Formula  Space group  System  Method  Result
KAgZnSiO4  #7  -  DFT-HSE06  E_f -1.86 eV/atom
Bi3Al3W2Se13  #149  -  HSE06+D3  calculated band gap 1.18 eV
LuBi2InS6  Pmn21  -  r²SCAN+rVV10  shear modulus 20 GPa; Young's modulus 52 GPa
Th3TeO8  Cm  -  DFT-HSE06  calculated minimum direct band gap 4.63 eV
ordered Ge0.125Si0.875  #121  -  DFT-HSE06  magnetization M 0.00 μB/atom
NaGdCu8Mg2Si4Te4Se12  #6  -  DFT-r2SCAN  volume per atom 23.5 Å³ per atom
LiCa2InAs2Te  #12  -  r²SCAN+rVV10  ρ 4.49 g cm⁻³; energy relative to competing phases -16 meV atom⁻¹; atomisation energy per atom 3.68 eV/atom
Sr2CaMoO6  P21/c  (11-2) surface  DFT-r2SCAN  IP 5.45 eV